DFT results

r2SCAN+U+rVV10 predicts that KSrCrBr₆ (P3̄1c) has an average K Bader charge of 0.85 e, an average Sr Bader charge of 1.59 e, an average Cr Bader charge of 1.52 e and an average Br Bader charge of -0.66 e.
r²SCAN predicts that CsK3As2O5 (Cm) has a cell volume per atom of 20.6 Å^3/atom.
r2SCAN+rVV10 predicts that KGdSiS₄ (P2₁) has a hole effective mass along [010] of 0.49 mₑ, a hole mass 6° off [101̄] of 6.2 mₑ and a hole mass 11° off [101] of 12 mₑ.
r²SCAN gives In₇GaO₁₂ (C2/c) an average In Bader charge of 1.95 e, an average Ga Bader charge of 1.99 e and an average O Bader charge of -1.30 e.
r²SCAN gives K₃IrF₈ (I4/mmm) a cell volume per atom of 15.7 Å^3/atom.
r²SCAN predicts that Sr₆Au₅ (Immm) has a D(EF) of 0.72 per eV per atom.
r2SCAN+U gives Sr₂YWO₆ (P2₁/c) a shortest W–O bond length of 1.93 Å, a shortest Y–O bond length of 2.22 Å and a shortest Sr–O bond length of 2.51 Å.
r2SCAN+rVV10 predicts that Ta₃TeBr₇ (Cm) has a hole effective mass along [010] of 4.8 mₑ, a mh* (3° from c) of 7.8 mₑ and a hole effective mass at 3° from the normal to the bc plane of 14 mₑ.
r2SCAN+U predicts that MgZrV₂O₆ (P1) has a shortest V–O bond length of 1.94 Å, a shortest Zr–O bond length of 2.03 Å and a shortest Mg–O bond length of 2.04 Å.
r2SCAN+rVV10 gives the Mössbauer signal from 155Gd nuclei in Ba₃GdInS₆ (R3̄c) a δ(Gd) relative to the SmPd₃ source of 0.51 mm/s, a gadolinium nuclear quadrupole coupling e²Qq of -6.11 mm/s, a zz component of the Gd electric-field-gradient tensor in its principal axis system of -13.9 ×10²¹ V/m² and a η of the EFG at Gd of 0.00.
r2SCAN+rVV10 gives C₂₉H₂₉NO₈S₂ (P1) a formation enthalpy of -0.22 eV atom⁻¹.
r²SCAN predicts that KEuSiS₄ (P2₁) has a K 3p orbital occupancy per atom of 6.0, a K 3p-band center vs. VBM (occupied states) of -12.92 eV, a Eu 5d orbital occupancy per atom of 1.7, a Eu 4f orbital occupancy per atom of 6.4, a Eu 4f-band center vs. VBM (occupied states) of -0.98 eV and a Si 3p orbital occupancy per atom of 2.2.
r2SCAN+rVV10 gives W₂MoTe₂Se₄ (P3m1) a density-of-states mass of conduction electrons of 2.0 mₑ, a NC (300 K) of 7.2e+19 per cm³, an energy difference between the first and second conduction bands of 0.00 eV, an effective mass of holes of 1.1 mₑ, a hole density-of-states effective mass of 3.0 mₑ and an effective DOS Nv (T = 300 K) of 1.3e+20 per cm³.
r2SCAN+rVV10 shifted to the HSE06 gap gives Ca₂AuP (R3̄m) a no(589 nm) of 3.69 and a refractive index n in the crystallographic c direction at λ = 589 nm of 3.74.
r2SCAN+rVV10 predicts that CsNaSe₃ (Cmc2₁) has a calculated E_gap of 1.19 eV.
r²SCAN predicts that Sc₄PdInGa₂ (R3̄m) has a cell volume per atom of 19.5 Å^3/atom.